DFT results

Within LAK on r2SCAN geometries, a Zn atom (neighbours O at 1.95, 1.99, 2.03 and 2.04 Å; nearest metal Zn at 2.95 Å; 2.43 Å from the defect) at interstitial H (charge +1; as a hydroxyl; nearest metals Ga at 2.3 Å, Zn at 2.4 Å, Zn at 2.5 Å, Ga at 2.6 Å and Zn at 3.2 Å) in amorphous InGaZnO4 quenched at 3 K/ps (remark: such values missed their lab check; a learned potential made the glass; the sign means little, as η is near 1) is found to have a C_Q(⁶⁷Zn) of -17.1 MHz and a quadrupole asymmetry parameter η of 0.90.
A Zn atom (bonded to 4 O; 3.94 Å from the defect) at interstitial H (charge -1; as a hydroxyl; nearest metals In at 2.5 Å, In at 2.6 Å, In at 2.8 Å, Zn at 2.8 Å and Ga at 3.0 Å) in a-In–Ga–Zn–O with cation ratio In:Ga:Zn = 1:1:2 was studied in LAK on r2SCAN geometries (remark: such values missed their lab check; a learned potential made the glass; metals trap two of the electrons, and in HSE06 such forms are almost never as stable as charge +1; includes a lasting rearrangement of the glass), where its C_Q(⁶⁷Zn) equals 28.3 MHz.
A Zn atom (with a share of the trapped electrons; neighbours O at 1.90, 2.00 and 2.01 Å; nearest metal In at 2.60 Å; 2.64 Å from the defect) at interstitial H (charge -1; as a hydroxyl; nearest metals Zn at 2.4 Å, Ga at 2.4 Å, Zn at 2.6 Å, Ga at 2.9 Å and Zn at 3.2 Å) in a-In–Ga–Zn–O with cation ratio In:Ga:Zn = 1:3:6 was studied in r2SCAN (remark: such values missed their lab check; a learned potential made the glass; it may ionize in a larger cell; metals trap two of the electrons, and in HSE06 such forms are almost never as stable as charge +1), where its C_Q(⁶⁷Zn) equals -15.6 MHz and its quadrupole asymmetry parameter η equals 0.48.
Within r2SCAN, a Zn atom (neighbours O at 1.94, 1.99 and 2.01 Å; H at 1.69 Å; nearest metal Zn at 2.59 Å; 1.69 Å from the defect) at interstitial H (charge -1; as H on metal; nearest metals Zn at 1.7 Å, Zn at 1.7 Å, Zn at 2.6 Å, Ga at 2.6 Å and Zn at 3.4 Å) in amorphous Ga-Zn oxide (Ga:Zn = 1:2) (remark: such values missed their lab check; a learned potential made the glass; usually not the lowest form at this charge; the sign means little, as η is near 1) is found to have a C_Q(⁶⁷Zn) of 16.8 MHz and a quadrupole asymmetry parameter η of 0.94.
A Zn atom (bonded to 5 O; 3.55 Å from the defect) at an O vacancy holding one H (charge -1; as H on metal; the missing O was bonded to 3 In and 1 Zn; nearest metals In at 1.9 Å, Zn at 2.3 Å, In at 2.3 Å, In at 2.5 Å and In at 3.7 Å) in a-In–Ga–Zn–O with cation ratio In:Ga:Zn = 5:1:3 was studied in LAK on r2SCAN geometries (remark: such values missed their lab check; a learned potential made the glass; it may ionize in a larger cell; metals trap two of the electrons, and in HSE06 such forms are almost never as stable as charge +1), where its C_Q(⁶⁷Zn) equals 12.1 MHz.